When substitutional aluminum on the tin site complexed with substitutional gallium on the tin site in rutile SnO<sub>2</sub> (q = -1, S = 1/2, approximate Cs symmetry) is calculated with DD-PBE0 on HSE06 geometries, the sum of Al atomic spin populations is -0.01 electrons, the sum of Ga atomic spin populations is -0.01 electrons, the sum of O atomic spin populations is 1.02 electrons and the sum of Sn atomic spin populations is -0.01 electrons.